compound & symmetry & case & theory & remark & result & expt. \\
\hline
intermetallic YPd$_2$Ga & Pnma, no. 62 & (110) surface, slab thickness = 7.6 Å & HISS & - & average DOS within approximately ±0.2 eV of the Fermi level 0.368 states/eV per atom & - \\
GeSi3 & I-42d & (110) surface, 3.9 Å film, hydrogen-capped & HSEsol+SOC & - & calculated direct band gap 2.808 eV & - \\
VW$_2$Si$_6$ (vanadium tungsten silicide) & C222, no. 21 & - & PBEsol & - & average DOS within approximately ±0.2 eV of the Fermi level 0.278 states/eV per atom; shear modulus (VRH average) 167.0 GPa; aggregate Young's modulus Y (VRH) 399.5 GPa; ν (Hill average) 0.196; longitudinal sound speed in the polycrystalline material 7.293 km/s; aggregate shear-wave velocity V$_S$ 4.482 km/s & - \\
Mg2Al4Ti2SO11 & P1 & middle pair & r2SCAN & doubtful: the cells may differ in a second way, such as a distortion that only some of them made, so their differences needn't come from the stated change & calculated width of the largest electronic gap close to E$_F$ 3.166 eV; calculated highest occupied to lowest unoccupied eigenvalue gap 3.166 eV & - \\
intermetallic Ti$_2$NbIn & Cmcm, no. 63 & (001) surface, slab thickness = 4.7 Å & r2SCAN & doubtful: the cells may differ in a second way, such as a distortion that only some of them made, so their differences needn't come from the stated change & average nearest-neighbor distance 2.713 Å; slab thickness between the outermost nuclei 3.158 Å; minimum interatomic distance 2.628 Å & - \\
InGa3PAs3 & R3m & (11-20) surface, 8.1 Å film & HSE06 & - & specific surface energy 0.59 J/m^2 & - \\
HfMoZrSnSe8 & P-1 & - & r2SCAN+rVV10 & - & avg. distance from Zr to its 6 NNs 2.690 Å & - \\
GeS2 & I-42d & Ga substituting for Ge, 1 in 16 & PBEsol & - & net spin magnetisation per cell 0.915 μB; largest atomic spin magnetic moment 0.056 μB & - \\
La2PdSi3 & P6/mmm & neutral Pd-on-La antisite (next to 12 Si), 24-atom cell & HSEsol & - & average DOS within approximately ±0.4 eV of the Fermi level 0.362 states/eV per atom & - \\
YCuSe$_2$ (yttrium copper selenide) & P3m1, no. 156 & (11$\bar{2}$0) surface, slab thickness = 8.1 Å & HSE06 & - & valence band maximum below the vacuum level 5.38 eV & - \\
HfPt2O6 & P-31m & (11-20) surface, 10.4 Å film & PBEsol & doubtful: the gap is so narrow that the bands may be crossed or inverted & calculated direct band gap 0.073 eV & - \\
intermetallic Co$_2$Pt$_2$Ni$_3$ & R$\bar{3}$m, no. 166 & (11$\bar{2}$0) surface, slab thickness = 3.9 Å & r2SCAN+rVV10 & - & vacuum work function 4.84 eV & - \\
Mo3Ag & Cmmm & - & HSE06 & - & calculated bandgap energy 0.00 eV & - \\
ThSi2-type YSi2 & I41/amd & Pt substituting for Si, 1 in 20 & PBEsol & - & substitution energy -2.86 eV & - \\
nickel dioxide & - & Cl$_{O}$ in a sheet, on 1 of 24 sublattice sites & HSEsol & doubtful: differences from other cells or methods may come from unequal k-meshes, smearings or other settings & calculated width of the largest electronic gap close to E$_F$ 1.378 eV; calculated highest occupied to lowest unoccupied eigenvalue gap 1.378 eV; largest atomic spin magnetic moment 0.792 μB & - \\
BiK2RbI6 & R3 & Sr on the K site (Sr_K) (site 1 of 2), 1 in every 8 substituted & r2SCAN & - & net spin magnetisation per cell 1 μB; largest atomic spin magnetic moment 0.171 μB & - \\
A15 niobium-germanium & - & Na$_{Nb}$, on 1 of 24 sublattice sites & SCAN+rVV10 & - & average DOS within approximately ±0.4 eV of the Fermi level 0.871 states/eV per atom & - \\
Ni4In2SnBi5 & P-42m & - & PET-OMat-S (machine-learned potential) & - & compression modulus 70 GPa & - \\
intermetallic Co$_4$NiAl$_5$ & P4/mmm, no. 123 & - & MEAM (force field) & - & lowest Γ-point phonon frequency excluding acoustic modes (imaginary reported as negative) 95.01 cm-1 & - \\
ramsdellite-type titanium dioxide & - & Pt$_{Ti}$, on 1 of 8 sublattice sites & PBEsol & - & calculated width of the largest electronic gap close to E$_F$ 1.836 eV; calculated highest occupied to lowest unoccupied eigenvalue gap 1.836 eV & undoped TiO2 (phase not stated): band gap = 3.0 eV (bulk) \\
intermetallic Pt$_2$CuAl$_3$ & P$\bar{4}$m2, no. 115 & Ga$_{Al}$ (next to 4 Pt), on 1 of 12 sublattice sites & optPBE-vdW & doubtful: it includes the strain energy of another functional's geometry & substitution energy 0.58 eV & - \\
hexagonal tungsten mononitride & P$\bar{6}$m2, no. 187 & Re$_{W}$, on 1 of 18 sublattice sites & r2SCAN-L & doubtful: it includes the strain energy of another functional's geometry & substitution energy 0.58 eV & - \\
intermetallic Mg$_2$RhAu & Fm$\bar{3}$m, no. 225 & (110) surface, slab thickness = 4.5 Å & HSE06 & - & vacuum work function 3.80 eV & - \\
GaInS$_2$Se & Cm, no. 8 & (010) surface, slab thickness = 7.6 Å & TM & - & CBM depth below vacuum 4.09 eV & - \\